DFT results

- α-quartz silica, gallium incorporated on the silicon sublattice complexed with gallium incorporated on the silicon sublattice, charge -1, spin 1/2, about C1 symmetry, nucleus: O with 2 Ga at 1.90 to 1.92 Å, with the most spin: r2SCAN on HSE06 geometries nuclear quadrupole coupling constant of ¹⁷O -14.1 MHz, integrated spin magnetization in the atom's Voronoi volume 0.904 electrons
- ordered Ga0.75Al0.25P (P-43m), tantalum incorporated on the gallium sublattice, an ordered alloy: DD-RSH-CAM (remark: a charge may not be stable) q_min (lowest stable charge state) -1 e
- amorphous oxide with a metal composition of In:Ga:Zn = 2:3:1, O atom (bonded to 3 In and 1 Zn at 1.96 to 2.20 Å), defect-free, quenched sample 7: LAK on r2SCAN geometries (remark: such values missed their lab check; a learned potential made the glass) nuclear quadrupole coupling constant C_Q of ¹⁷O -2.27 MHz
- H interstitial near the amorphous La2O3/amorphous SiO2 interface, 1.6 Å into the amorphous La2O3 from interface 2, bonded to 1 La + 1 O at charge +1, bonded to 4 La at charge -1, Fermi level at the VBM of amorphous La2O3, against H2 molecules: HISS (remark: one site in one model; not checked against measurements) formation energy (q = +1) -3.94 eV
- Ru (ruthenium) (P63/mmc), ordered substitutional alloy with Co occupying 1/16 of the Ru sites, neutral Ru15Co cell of symmetry P-6m2, in tension along [0001], other stresses relaxed: PBEsol (remark: may be of another magnetic state) true stress in tension at 10.4% strain 43.6 GPa, true stress in tension at 10.8% strain 43.5 GPa, true stress in tension at 11% strain 43.1 GPa, true stress in tension at 11.2% strain 43.3 GPa, true stress in tension at 11.6% strain 42.7 GPa, true stress in tension at 11.9% strain 42.8 GPa
- wurtzite gallium nitride (P63mc), nitrogen interstitial complexed with a nitrogen interstitial, charge +1, C1 symmetry: r²SCAN mean distance from N to 2 N neighbours for the other of the defect's two N 1.376 Å, mean N-N distance to 2 neighbours, one of the two N in the defect 1.379 Å, total spin magnetic moment 1 μ_B
- amorphous oxide with a metal composition of In:Ga:Zn = 1:3:2, O atom (bonded to 2 In and 1 Ga; 2.73 Å from the defect) at an O vacancy (charge 0; the missing O was bonded to 2 Ga and 1 Zn; nearest metals Ga at 1.5 Å, Ga at 1.5 Å, Zn at 2.0 Å, Ga at 2.9 Å and Zn at 3.5 Å): r²SCAN (remark: such values missed their lab check; a learned potential made the glass) nuclear quadrupole coupling constant C_Q of ¹⁷O 4.24 MHz, asymmetry parameter of the nuclear quadrupole interaction 0.69
- Ga on As's site near the interface of HfO2 on GaAs(110), 5.2 Å into the GaAs from interface 1, the upper (110) face of GaAs against HfO2, at a site bonded to 4 Ga: HISS (remark: one site in one model; the same calculation in HSE06 missed its lab check) thermodynamic charge transition level ε(+1/0) referenced to the GaAs valence band maximum 0.15 eV, thermodynamic charge transition level ε(0/-1) referenced to the GaAs valence band maximum 0.70 eV, thermodynamic charge transition level ε(-1/-2) referenced to the GaAs valence band maximum 0.80 eV
- F-on-Se substitutional defect in suspended monolayer 2H-WSe2 subjected to 4% equibiaxial tension: HSE06 (remark: such values missed their lab check) (+/0) level relative to the valence band maximum 0.57 eV, (+/0) level's depth below the conduction band minimum 0.92 eV, ε(+1/0) vs. vacuum -5.02 eV
- AlN(10-10) fully covered with Al-NH2 and N-H groups (one NH2 per top Al, one H per top N), Mo atom (bonded to 2 O and 2 Cl, and to 2 N of the surface) of intact adsorbed MoO2Cl2, coverage 1.08 per nm²: r2SCAN ΔSCF on r2SCAN+rVV10 geometries (remark: not checked against measurements; less sure, as electrons probably drifted into a level that the hole pulls down; less sure for a transition metal in a compound) Mo 3d5/2 CLS (reference: Mo bonded to 2 O and 2 Cl in MoO2Cl2 gas) -3.49 eV, Mo 3d5/2 XPS shift, final-state part (ref. Mo bonded to 2 O and 2 Cl in MoO2Cl2 gas) -1.69 eV
- a-Ga-Zn-O (cation ratio Ga:Zn = 2:1), O atom (of those within 4 Å) whose 1s level changes most at an O vacancy (charge 0): LAK on r2SCAN geometries (remark: such values missed their lab check; a learned potential made the glass; some sites include a lasting rearrangement of the glass) unsigned ¹⁷O QCC (C_Q), avg. of the 3 O(1 Ga, 3 Zn) sites 3.30 MHz
- O interstitial near the amorphous HfO2/amorphous In3GaZn2O8 interface, 5.4 Å into the amorphous In3GaZn2O8 from interface 2, bonded to 2 O at charge +2, bonded to 2 In + 1 Zn at charge -2: HSE06 (remark: one site in one model; the glass itself may hold the carrier; includes a wider rearrangement of the stack; the defect moves or rebonds away from this site; not converged with the cell's size; its depth differs with its charge; this method missed its lab check) 0/-2 trap level above the valence band edge of amorphous In3GaZn2O8 1.29 eV, separation between the amorphous In3GaZn2O8 conduction-band edge and the 0/-2 trap level, EC − Et 0.97 eV, 0/-2 trap level above the valence band edge of amorphous HfO2 1.47 eV, separation between the amorphous HfO2 conduction-band edge and the 0/-2 trap level, EC − Et 4.08 eV
- polar orthorhombic hafnium oxide (Pca21), lanthanum incorporated on the hafnium sublattice complexed with tantalum incorporated on the hafnium sublattice, charge +1, spin 1/2, about C1 symmetry, nucleus: Hf with 7 O at 2.03 to 2.28 Å, 4.0 Å from the atom with the most spin: PBEsol on HSE06 geometries (remark: a lower, rearranged state exists; the electron may be partly the host's own) integrated spin magnetization in the atom's Voronoi volume 0.007 electrons
- H_i in a-In-Mg-O (In:Mg = 5:1), 145-atom sample no. 4, Fermi level at the conduction band minimum, against ½H2: HSE06 (remark: a learned potential made the glass; not checked against measurements) formation energy at the most stable site in charge state +1 -1.16 eV, most-stable-site formation energy (charge -1, only hydridic H counted at -1) 1.21 eV
- singly coordinated O bonded to one Al near the a-Al2O3/monolayer WSe2 interface, 1.1 Å into the amorphous Al2O3 from interface 2, total charge 0, reaction: O-H → bare O + H on a nearby anion: RPBE (remark: one path at one site in one model; not checked against measurements) Ea (forward) 0.81 eV, energy of the transition state relative to the final state 0.11 eV, energy of reaction (final minus initial state) 0.70 eV
- bond scission in Si3H8* giving SiH3SiH2* and SiH3* on the Si-terminated (110) facet of Mo3Si bearing 8.9 Si adatoms per nm², 1.35 nm² cell: rev-vdW-DF2 (remark: not checked against measurements) ΔEr (each adsorbed species calculated separately) -1.18 eV